Compound	Symmetry	Functional	Result
Ga<sub>3</sub>AlO<sub>6</sub>	Cm	PBEsol	average nearest-neighbor distance around Ga (CN = 4) 1.923 angstrom
In2Al3GaN6	P1	PBEsol	average nearest-neighbor distance around Ga (CN = 4) 1.951 angstrom
In6AlGaN8	Cm	r2SCAN	average nearest-neighbor distance around Ga (CN = 4) 1.982 angstrom; average nearest-neighbor distance around Al (CN = 4) 1.928 angstrom
AlGa<sub>5</sub>PAs<sub>2</sub>Sb<sub>3</sub>	Pm	PBE	average nearest-neighbor distance around Ga (CN = 4) 2.569 angstrom; average nearest-neighbor distance around Al (CN = 4) 2.622 angstrom
GaAl2BP4	Pm	PBE	average nearest-neighbor distance around Ga (CN = 4) 2.357 angstrom
Al<sub>2</sub>GaP<sub>3</sub>O<sub>12</sub>	C2	PBE	average nearest-neighbor distance around Ga (CN = 4) 1.843 angstrom; average nearest-neighbor distance around Al (CN = 4) 1.753 angstrom
InGaAl2SiO8	Cm, monoclinic	PBE	average nearest-neighbor distance around Ga (CN = 4) 1.881 angstrom; average nearest-neighbor distance around In (CN = 4) 2.031 angstrom
InGa<sub>2</sub>N<sub>3</sub>	Cm	PBE	average nearest-neighbor distance around Ga (CN = 4) 1.995 angstrom